Calculated properties

With HSE06, we obtain for CdCaCu4Si2Te8 [Amm2, orthorhombic] an electron effective mass of 0.14 electron masses.
Calculations on a 2D sheet of α-ZrNCl [Pmmn, orthorhombic] (2 layers thick) with r²SCAN+D3(BJ) yield an electron effective mass of 0.37 electron masses.
Calculations on ZnHgMg2S4 [I-42m, tetragonal] with HSE06 yield an electron effective mass of 0.22 electron masses.
Calculations on Ti2Ga2O7 [P2_1/c, monoclinic] with r2SCAN (remark: doubtful) yield an electron effective mass of 3.11 electron masses.
Calculations on BiAs3S6 [P2_1/m, monoclinic] with r²SCAN+D3(BJ) yield an electron effective mass of 0.45 electron masses.
With rVV10, we obtain for a sheet of AlPSe3 [R3] (1 layer) an electron effective mass of 0.20 electron masses.
Calculations on Pb4GeSe5 [I4, tetragonal] with LDA yield an electron effective mass of 0.39 electron masses.
Calculations on a 2D sheet of HgTeCl [P-1, triclinic] (1 layer thick) with r²SCAN+D3(BJ)+SOC yield an electron effective mass of 0.50 electron masses.